According to r2SCAN, trigonal Ta₂Si₃C₅ (P3m1, No. 156) has a N(E) within ~0.2 eV of E_F of 0.284 states/eV per atom.

At the r2SCAN level, tetragonal BaCaAg₂Te₂F₂ (P4mm, No. 99) (remark: without LO-TO splitting) shows a highest optical phonon frequency at Γ of 261 1/cm.